Computed values

At the DFT-LDA level, a (112̄0) slab of titanium tin nitride Ti₂SnN (P6₃/mmc, hexagonal) (7.8 Å thin film) shows a DOS within ~0.2 eV of EF of 0.628 states/eV per atom.
At the r²SCAN level, a (010) slab of η-AuSn₄ (Ccce, orthorhombic) (5.9 Å thin film) (remark: doubtful) shows a DOS within ~0.2 eV of EF of 0.466 states/eV per atom.